At the r2SCAN level, the complex formed by an oxygen vacancy and an oxygen vacancy in zircon-type ZrSiO₄ (defect charge of -2) (remark: the vacancy's electrons may be shared out unevenly) shows a Bader charge of O (one atom 3.2 Å from the defect's centre, the lower in value of 2 sorts there) of -1.52 e, a Bader charge of O (one atom 3.2 Å from the defect's centre, the higher in value of 2 sorts there) of -1.46 e, a Bader charge of O (one atom 3.3 Å from the defect's centre) of -1.50 e, a Bader charge of O (mean over 3 atoms 3.5 Å from the defect's centre) of -1.49 e, a Bader charge of Zr (one atom 3.5 Å from the defect's centre) of 2.45 e and a Bader charge of O (one atom 3.7 Å from the defect's centre) of -1.45 e.
At the r²SCAN on r²SCAN+rVV10 geometries level, an O atom (bonded to C and Si, and to Ti of the surface; O-C 1.42 Å, O-Si 1.78 Å, O-surface Ti 2.10 Å; one of 2 alike) of intact adsorbed Si(OEt)4 on bare TiN(100) surface (at a coverage of 0.86/nm²) shows a Bader charge of O (ground state) of -1.36 e.
According to r2SCAN, the complex formed by a lanthanum-on-zirconium substitution and a strontium-on-hafnium substitution in HfZrO₄ (space group Pc) (defect with net charge -1 in the polar orthorhombic polymorph, (001) planes occupied alternately by hafnium and zirconium) has a Bader charge of O (mean over 2 atoms 3.2 Å from the defect's centre) of -1.35 e, a Bader charge of Zr (one atom 3.4 Å from the defect's centre) of 2.64 e, a Bader charge of O (one atom 3.5 Å from the defect's centre) of -1.31 e, a Bader charge of O (one atom 3.6 Å from the defect's centre) of -1.35 e, a Bader charge of O (one atom 3.8 Å from the defect's centre) of -1.33 e and a Bader charge of O (one atom 3.9 Å from the defect's centre) of -1.33 e.
According to r²SCAN on r²SCAN+rVV10 geometries, an O atom (in O3Ru; bonded to Ru, and to Si of the surface; O-Ru 2.10 Å, O-surface Si 1.58 Å) of reacted RuO4 (split into O3Ru (on Co and Si) and O (on Co and Si)) on bare CoSi2(111), ending in a Si-Co-Si trilayer (coverage 0.91 per nm²) (remark: other products may be lower) has a Bader charge of O (ground state) of -1.34 e, a Bader charge of O (with the core hole, counting its charge) of -0.85 e and an adsorbate's gain of Bader electrons with the core hole (which overstates the charge transfer) of 0.70.
According to r²SCAN on r²SCAN+rVV10 geometries, an O atom (bonded to H and C; donating an H bond to O) of intact adsorbed hexafluoroacetylacetone (enol) on fluorinated wurtzite ZnO(10-10) (F coverage 11.9 nm⁻²) (at a coverage of 0.75/nm²) (remark: the surface is metastable, as it has a lower form; at best metastable, as a reacted form is lower; a bond of the surface opens) has a Bader charge of O (ground state) of -1.20 e.
At the r2SCAN level, Si on Hf's site next to Si on Hf's site in monoclinic HfO2 (space group P21/c) (charge -2) shows a Bader charge of O (one atom 1.5 Å from the defect's centre) of -1.51 e, a Bader charge of O (one atom 1.9 Å from the defect's centre) of -1.48 e, a Bader charge of O (one atom 2.0 Å from the defect's centre) of -1.45 e, a Bader charge of O (one atom 2.3 Å from the defect's centre) of -1.45 e, a Bader charge of Hf (one atom 2.7 Å from the defect's centre) of 2.63 e and a Bader charge of O (one atom 3.0 Å from the defect's centre) of -1.50 e.
At the r²SCAN on r²SCAN+rVV10 geometries level, an O atom (bonded to C, and to 2 Ir of the surface) of intact adsorbed HCHO on (2×2)-O_fcc/Ir(111) at θ_O = 0.25 (at a coverage of 0.98/nm²) (remark: at best metastable, as a reacted form is lower) shows a Bader charge of O (ground state) of -0.91 e, a Bader charge of O (with the core hole, counting its charge) of -0.66 e and an adsorbate's gain of Bader electrons with the core hole (which overstates the charge transfer) of 0.78.
According to r²SCAN on r²SCAN+rVV10 geometries, a surface O atom (bonded to 2 Zr, and to Si of the adsorbate; 0.1 Å above the adsorbate-free surface's top heavy atom) beside reacted SiMe3Cl (split into C3H9Si (on O) and Cl (on Zr)) on clean monoclinic ZrO₂(001) surface (at a coverage of 0.93/nm²) (remark: the surface is metastable, as it has a lower form; other products may be lower) has a Bader charge of O (ground state) of -1.51 e and a Bader charge of O (with the core hole, counting its charge) of -0.89 e.
At the r²SCAN on r²SCAN+rVV10 geometries level, a surface O atom (bonded to H and 3 La, and to Mo of the adsorbate; donating an H bond to Cl; 0.1 Å below the adsorbate-free surface's top heavy atom) beside intact adsorbed MoO2Cl2 on hydroxylated (0001) slab of hexagonal La₂O₃ (OH coverage: 10.0 nm⁻²) (at a coverage of 0.83/nm²) (remark: one of several forms of this termination; the surface is metastable, as it has a lower form; partly dissociated, with a bond stretched by over 18%; a bond of the surface opens) shows a Bader charge of O (ground state) of -1.36 e.
According to r²SCAN on r²SCAN+rVV10 geometries, an O atom (in ClHO2V; bonded to V) of the adsorbed product of the step O-VOCl2* + H2O → O-VOCl(OH)* + HCl (earlier: VOCl3 binds at O-H and loses Cl as HCl) on SiO₂(101) (α-cristobalite, single SiOH: 4.9 nm⁻²) (at a coverage of 0.61/nm²) (remark: the product may have lower forms) has a Bader charge of O (ground state) of -0.73 e, a Bader charge of O (with the core hole, counting its charge) of -0.46 e and an adsorbate's gain of Bader electrons with the core hole (which overstates the charge transfer) of 0.27.
At the r²SCAN on r²SCAN+rVV10 geometries level, a surface O atom (bonded to H and In, and to In of the adsorbate; 0.7 Å above the adsorbate-free surface's top heavy atom) beside the adsorbed product of the step O-H* + InMe3 → O-InMe2* + CH4 on hydroxylated bixbyite In2O3(111), with 3.4 bridging OH per nm² (coverage 0.56 per nm²) (remark: the product may have lower forms) shows a Bader charge of O (ground state) of -1.30 e and a Bader charge of O (with the core hole, counting its charge) of -0.80 e.